According to HSE06 on r2SCAN+rVV10 geometries, zincblende Al0.75Sc0.25N with 2.08% In cation substitution (0 GPa, Al35Sc12InN48 quasirandom supercell, single configuration) (remark: not checked against measurements) has a total energy difference with respect to the wurtzite phase of 102.9 meV per formula unit. At the LDA level, layered hexagonal (held flat) AlN with In on 50% of the cation sites (stress-free, one quasi-random Al24In24N48 cell) (remark: not checked against measurements) shows a total energy difference with respect to the wurtzite phase of 322.7 meV per formula unit. At the PBEsol level, B3-type AlN with cation-site occupancies of 25% Mg and 25% Hf (0 GPa, Al24Mg12Hf12N48 quasirandom supercell, single configuration) (remark: not checked against measurements) shows a total energy difference with respect to the wurtzite phase of 87.6 meV per formula unit. According to PBEsol, B3-type GaN with cation-site occupancies of 25% Sr and 25% Sn (0 GPa, Ga24Sr12Sn12N48 quasirandom supercell, single configuration) (remark: not checked against measurements; a structure has almost no gap, so the k-mesh may be too coarse) has a total energy difference with respect to the wurtzite phase of 64.5 meV per formula unit. According to HSE06 on r2SCAN+rVV10 geometries, zinc blende Al0.67Sc0.33N with In on 2.08% of the cation sites (stress-free, one quasi-random Al31Sc16InN48 cell) (remark: not checked against measurements) has a total energy difference with respect to the wurtzite phase of 103.4 meV per formula unit. According to HSE06 on r2SCAN+rVV10 geometries, B3-type AlN with cation-site occupancies of 8.33% Ca and 8.33% Ge (0 GPa, Al40Ca4Ge4N48 quasirandom supercell, single configuration) (remark: not checked against measurements) has a total energy difference with respect to the wurtzite phase of 35.6 meV per formula unit. According to LDA, the zinc-blende phase of AlN in which zinc substitution for 12.5% of the cations is compensated by vacancies on 4.17% of the nitrogen sublattice (0 GPa, Al42Zn6N46 quasirandom supercell, single configuration) (remark: not checked against measurements) has a total energy difference with respect to the wurtzite phase of 66.3 meV per formula unit. At the r2SCAN+rVV10 level, B-doped layered hexagonal GaN (12.5% of cation sites, layers held flat) (0 GPa, Ga42B6N48 quasirandom supercell, single configuration) (remark: not checked against measurements) shows a total energy difference with respect to the wurtzite phase of 414.0 meV per formula unit. At the LDA level, zb-Ga0.75Sc0.25N with 4.17% of the cation sites and 4.17% of the N sites left vacant for charge compensation (0 GPa, Ga34Sc12N46 quasirandom supercell, single configuration) (remark: not checked against measurements) shows a total energy difference with respect to the wurtzite phase of 81.3 meV per formula unit. According to LDA, layered hexagonal (held flat) Al0.67Sc0.33N with compensating vacancies on 2.08% of the cation sites and compensating vacancies on 2.08% of the N sites (0 GPa, Al31Sc16N47 quasirandom supercell, single configuration) (remark: not checked against measurements) has a total energy difference with respect to the wurtzite phase of 13.0 meV per formula unit. At the PBEsol level, rock-salt Ga0.75Sc0.25N doped with 12.5 at.% Gd (cation basis) (0 GPa, Ga30Sc12Gd6N48 quasirandom supercell, single configuration) (remark: the same calculation in r2SCAN+rVV10 missed its lab check) shows a total energy difference with respect to the wurtzite phase of 339.0 meV per formula unit. At the HSE06 on r2SCAN+rVV10 geometries level, layered hexagonal (held flat) Al0.83Sc0.17N with Lu on 4.17% of the cation sites (stress-free, one quasi-random Al38Sc8Lu2N48 cell) (remark: not checked against measurements) shows a total energy difference with respect to the wurtzite phase of 147.6 meV per formula unit.